{"compound": "ZrO₂ + 6.25 at.% Sr (cation basis), orthorhombic Pbca, antipolar, with 3.12% of O sites empty to balance the dopant charge", "system": "polar-phase (001) in-plane lattice, ε_∥ = +2%, this phase in its lowest-energy epitaxial orientation, single quasirandom Zr₃₀Sr₂O₆₂ supercell", "method": "r2SCAN+rVV10", "effective coordination number (ECN) of Sr": 7.3, "mean bond distance of Sr to its bonded neighbours [Å]": 2.552, "effective coordination number (ECN) of Zr": 6.5, "mean bond distance of Zr to its bonded neighbours [Å]": 2.146, "effective coordination number (ECN) of O": 3.2, "mean bond distance of O to its bonded neighbours [Å]": 2.147}